DFT results

## tetragonal EuGe2Ru2 (I4/mmm)
r²SCAN+U results
Curie temperature: 54 K
mean field temperature: 58 K
Curie Weiss temperature: 58 K
magnon bandwidth: 6.0 meV
measured: Curie-Weiss temperature = 62 K

## chalcopyrite zinc silicon arsenide
r2SCAN results
hole polaron mass: 0.30 m_e

## hexagonal HfO9Si3Sr (P-6c2), Al incorporated on the Hf sublattice (Al_Hf), defect formation energy minimized over growth conditions
r²SCAN with HSE06 band edges results
remark: further charges may be stable
formation energy with Fermi level in mid gap: 0.43 eV

## rhombohedral B6Ba2CaO12 (R-3c), T = 300 K
r2SCAN results
lattice thermal conductivity (a): 2.7 W/(m K)
lattice thermal conductivity (b): 2.7 W/(m K)
lattice thermal conductivity (c): 1.9 W/(m K)

## hexagonal Fe3Ge2Y (P63/mmc)
r²SCAN + SOC results
magnetic anisotropy constant: 0.32 MJ/m³
magnetic anisotropy energy: 0.064 meV per magnetic atom

## In2SnO5 (Cmcm), Sn vacancy
r²SCAN with HSE06 band edges results
transition level above valence band (+2/+1): 0.68 eV
transition level below conduction band (+2/+1): 2.24 eV

## triclinic RbSSe3 (P-1)
r²SCAN+rVV10 shifted to the HSE06 gap results
onset of direct absorption at 10 per μm: 1.13 eV

## monoclinic O16P4Sb3Sn (Pm)
r2SCAN results
nearest neighbours (P–O): 1.53 Å
nearest neighbours (Sb–O): 1.99 Å
nearest neighbours (Sn–O): 2.02 Å

## MnFe2Rh (I-4m2)
r²SCAN + SOC results
magnetic anisotropy constant: -0.22 MJ/m³
magnetic anisotropy energy: -0.024 meV per magnetic atom

## orthorhombic B4IrLa2Ru4 (Fmmm), 193Ir nuclear gamma resonance (NGR) spectrum
r2SCAN results
quadrupole splitting (Ir): 3.69 mm/s
field gradient Vzz (Ir): 21.0 ×10²¹ V/m²
field gradient's asymmetry (Ir): 0.94

## Mn3Ni4Al (I4/mmm)
r²SCAN + SOC results
orbital moments (spins along c, Al): -0.002 μB
orbital moments (spins along a, Al): -0.002 μB

## P63/mmc Pt2B(0001) on Fm-3m PbSe(111)
r²SCAN+rVV10 with HSE06 band edges results
remark: this method failed a lab check: a barrier's change between two metals on one substrate
electron barrier: 0.12 eV
hole barrier: 0.03 eV

## monoclinic CaN4Sr (C2)
r2SCAN results
rms displacement along one axis at 0 K (Sr): 0.040 Å
rms displacement along one axis at 0 K (Ca): 0.051 Å
rms displacement along one axis at 0 K (N): 0.064 Å

## trigonal GeI6TlV (P312)
r²SCAN + SOC results
orbital moments (spins along c, I): 0.019 μB
orbital moments (spins along b, I): 0.018 μB

## monoclinic AuNa5Se12 (P21), 197Au nuclear gamma resonance (NGR) spectrum
r²SCAN+rVV10 results
quadrupole splitting (Au): 2.30 mm/s
field gradient Vzz (Au): 21.7 ×10²¹ V/m²
field gradient's asymmetry (Au): 0.09

## tetragonal Cd2CuGaSe4 (I-42m)
r²SCAN+rVV10 and r²SCAN results
hole polaron mass: 1.0 m_e

## tetragonal GaIrPdSnSr (P4/nmm), 193Ir nuclear gamma resonance (NGR) spectrum
r2SCAN results
quadrupole splitting (Ir): -0.87 mm/s
field gradient Vzz (Ir): -5.66 ×10²¹ V/m²
field gradient's asymmetry (Ir): 0.00

## orthorhombic La6N4P (Cmcm)
r2SCAN results
computed band gap: 0.00 eV

## monoclinic vanadium pentoxide (C2/m)
r²SCAN+rVV10 and r²SCAN results
electron polaron mass: 5.3 m_e
hole polaron mass: 7.1 m_e

## orthorhombic CsF9Pu3 (Amm2)
r²SCAN shifted to the HSE06 gap results
refractive index at 589 nm: 0.97
direct absorption at 589 nm: 13 per μm

## ZnSe (R3m)
r2SCAN results
rms displacement at 298 K (Zn, c): 0.113 Å
rms displacement at 298 K (Zn, perpendicular to c): 0.113 Å
rms displacement at 298 K (Se, c): 0.097 Å
rms displacement at 298 K (Se, perpendicular to c): 0.099 Å

## monoclinic Au2CuTi2 (C2/m)
r2SCAN results
field gradient's asymmetry (Cu): 0.43

## MoIrSi (Pnma)
r2SCAN results
field gradient Vzz (Ir): -1.29 ×10²¹ V/m²
field gradient's asymmetry (Ir): 0.58

## SrMg2MnN4 (Pmn21)
r²SCAN + SOC results
magnetic anisotropy constant: 0.0028 MJ/m³
magnetic anisotropy energy: 0.0019 meV per magnetic atom